First-principles data

According to r²SCAN+rVV10, MeSO3H adsorbed on amorphous Si2N2O with 1.7 NH2, 3.4 OH and 3.4 NH per nm² (coverage 0.85 per nm², reacted: split into CH3SO3 (unbound) and H (on N), 1 O-H bond opened) (remark: not checked against measurements; one small patch, and a learned potential made the glass; the surface is metastable, as it has a lower form; other products may be lower) has an E_ads for reactive adsorption from the gas phase (negative if exothermic) of -1.50 eV.
At the r²SCAN+rVV10 level, H2/(2×1)-O/W(110) with half a monolayer of threefold-site O (coverage 0.88 per nm², reacted: split into 2 × H (on W), 1 H-H bond opened) (remark: not checked against measurements; other products may be lower) shows an E_ads for reactive adsorption from the gas phase (negative if exothermic) of -1.09 eV.